compound, symmetry, system, method, remark, CBM effective mass [m_0]
rhombohedral ScGa3O6, "R3, No. 146", -, AM05, -, 0.31
SnSiO4, Pnc2, -, PBE+D3, -, 0.26
AlInGa2Zn2O8, C2/m, -, DFT-PBE, -, 0.23
tetragonal Li6VBr4Cl4, "I4/mmm, No. 139", -, DFT (LDA), -, 1.14
triclinic YInZn2Si2N6, "P1, No. 1", -, DFT-PBEsol, -, 0.27
TiSn2S6, C2/m, "sheet, 2 layers", AM05, -, 1.07
In3AlGa2P3As3, Cm, -, DFT-PBEsol, doubtful: the gap is so narrow that the bands may be inverted, 0.04
indium(II) selenide, -, atomically thin sheet, DFT-PBEsol, -, 0.17
monoclinic ScGaInAlO6, "Cm, No. 8", -, DFT-PBEsol, -, 0.33
rhombohedral CdPSe3, "R-3, No. 148", "atomically thin sheet, 2-layer-thick film", rev-vdW-DF2, -, 0.14
rhombohedral PbBi2Se4, "R-3m, No. 166", "atomically thin sheet, 2-layer-thick film", rev-vdW-DF2, -, 0.11
rhombohedral Ga2AlB2P5, "R3m, No. 160", -, PBE+D3(BJ), doubtful, 0.44
rhombohedral TiBiScRuO6, "R3, No. 146", -, DFT-PBE, -, 3.14
In3GaP4, P-43m, -, rSCAN, -, 0.09
BaSrHf2O6, Fm-3m, -, DFT-PBE, -, 0.49
orthorhombic ordered Cd0.25Zn0.75O, "Amm2, No. 38", -, r2SCAN+D3(BJ), -, 0.16
SnGeSi4, Imm2, -, DFT (LDA), -, 0.28
monoclinic YInScAlN4, "Cm, No. 8", -, DFT (LDA), -, 0.27
monoclinic Hf2SnS2Se4, "Cm, No. 8", -, r2SCAN+rVV10, doubtful, 0.61
hexagonal boron monophosphide, "P63/mmc, No. 194", "atomically thin sheet, 3-layer-thick film", DFT (r2SCAN), -, 0.07
monoclinic ZnCdV2O7, "C2, No. 5", -, DFT-PBEsol, -, 1.83
CrOCl, Pmmn, "sheet, 2 layers", rVV10, -, 1.10
tetragonal K2MgH2F2, "I4/mmm, No. 139", -, SCAN, -, 0.71
monoclinic ordered Ge0.5Si0.5P, "Cm, No. 8", -, PBE+D3(BJ), doubtful, 0.31